Calculated properties

Formula	Case	Functional	Interatomic distance of the newly created N-Ge bond in the reaction product [angstrom]	Interatomic distance of the newly created H-Ge bond in the reaction product [angstrom]
Ge(001)-(2×1):H surface, apart from the reacting sites	reaction NH3(g) → NH2* + H* (dissociative adsorption) at the two atoms of one dimer (bare Ge and bare Ge), 2.56 nm² surface cell	r2SCAN+rVV10	1.86	1.54